Simulation summary

SrBiO3 in P21/c; GGA-PBEsol; calculated lowest direct band-gap energy E_dir 1.052 eV
Mn3Fe2O5 in R-3m; MACE-MPA-0 (machine-learned potential) (remark: without LO-TO splitting); highest phonon wavenumber at q = 0 (without LO–TO splitting) 479 1/cm